Compound, Space group, Case, Method, Remark, Result, expt.
Hg3MgS6Zn2, P3m1, on the lattice of CdHg3Zn2S6, PW91, -, theoretical band gap 0.27 eV, -
Br3CrIn, P21/c, -1% biaxial strain in the (001) plane, rev-vdW-DF2, -, unit cell dimension a 4.083 Å; cell length b 14.64 Å; unit-cell edge length c 9.393 Å; ρ_calc 4.820 g/cm3; average nearest-neighbor distance 2.662 Å; min. Cr–1NN distance 2.503 Å, -
CoCu5Sn6, P-3m1, -, PET-OMat-S (machine-learned potential), -, C44 43.66 GPa, -
Li2O6SbTa, R3, -, mBJ, -, effective mass of electrons 0.71 m0, -
Be3CaO4, I-42m, -, DFT-r2SCAN, -, ρ_calc 3.136 g/cm3; average nearest-neighbor distance 1.736 Å; unit cell dimension a 4.417 Å; unit-cell edge length c 7.118 Å; average of the 4 shortest interatomic distances from the Ca site 2.154 Å, -
FMoP, P-6m2, -, DFT (LDA), doubtful: it includes the strain energy of another functional's geometry, formation energy -0.72 eV per atom, -
MnO3Pb, P63/mmc, -, PET-OMat-S (machine-learned potential), without LO-TO splitting, highest-frequency Γ mode without LO–TO splitting 647 cm⁻¹, -
La2O6TiZn, R-3, -, DFT-PBE, without LO-TO splitting, highest-frequency Γ mode without LO–TO splitting 682 cm⁻¹, -
AuHgSn8, C222, -, PET-MAD-S 1.6 (machine-learned potential), -, incompressibility 52 GPa, -
Ge7Si5, Cm, -, HSE06@PBE, -, theoretical band gap 0.70 eV, -
BaHfO9Si3, P-6c2, +1.6% biaxial strain in the (0001) plane, mBJ, doubtful, directional harmonic mean hole mass ⟨1/m_h*⟩⁻¹ 3.506 m0, -
Ba2LaTaO6, C2/m, -, DFT-PBE, -, formation energy -3.13 eV per atom, -
C2GeSi3, C2221, -, MACE-MPA-0 (machine-learned potential), -, cell volume per atom 13.5 Å³ per atom, -
Ge2N8Si3Sn, Pm, -, PET-OMat-S (machine-learned potential), -, formation energy -0.48 eV per atom, -
Co3Ru2Ta, P3m1, -, MACE-MPA-0 (machine-learned potential), -, lowest zone-center optical phonon frequency (negative if imaginary) 49.85 cm⁻¹, -
Al6VZr, P4/mmm, +2.25% shear strain between [110] and [001], DFT-PBEsol, -, average nearest-neighbor distance 2.735 Å; min. Zr–1NN distance 2.845 Å; first-shell Zr bond distance (max.) 2.919 Å, -
TiMoN, R3m, -, DFT-PBE, -, mean density of states in a window of roughly ±0.2 eV centred on E_F 0.566 states/eV per atom; avg. Fermi velocity v_F 3.654 10⁵ m/s; Voigt–Reuss–Hill shear modulus 58.40 GPa; Hill-averaged Young's modulus 161.3 GPa; C11 377.1 GPa; C12 116.7 GPa, -
GaLaO3, I4/mcm, -, DFT (LDA), -, theoretical band gap 3.40 eV, "GaLaO3 (orthorhombic perovskite, Pnma): band gap = 4.4 eV"
As4B2Ba3, P212121, -1% biaxial strain in the (010) plane, HSE06@PBE, -, theoretical lowest direct band-gap energy E_dir 1.964 eV, -
GaIn4NSb4, Cm, -, DFT-PBEsol, -, formation energy 0.03 eV per atom, -
ZrPtS2Se2, -, "sheet, +3% uniaxial strain in its plane, at right angles to a shortest lattice vector, other dimensions held", HSE06@PBE, doubtful, electron affinity 4.67 eV, -
Cd2SSe, P4/nmm, -, rVV10, without LO-TO splitting, highest-frequency Γ mode without LO–TO splitting 242 cm⁻¹, -
Ti2WMoC4, C2/m, -, DFT-PBE, -, mean density of states in a window of roughly ±0.2 eV centred on E_F 0.337 states/eV per atom, -
Li2CdGeO4, C2/m, -, DFT-PBEsol, -, formation energy -1.71 eV per atom, -